Computed values

formula & space group & system & functional & remark & dNN(Cr–N) at q = +1 [Å] \\
\hline
Si2CN4 & Aea2 & interstitial Cr & r2SCAN & this charge state isn't settled & 2.00 \\